Simulation summary

We ran AM05 on MgCdHf$_2$Re$_4$Fe$_4$ (P1) (remark: doubtful: it includes the strain energy of another functional's geometry) and found that its excess enthalpy over a mechanical mixture of Pm MgHfRe$_2$Fe$_2$ and Pm CdHfRe$_2$Fe$_2$ is -1.626 meV/atom.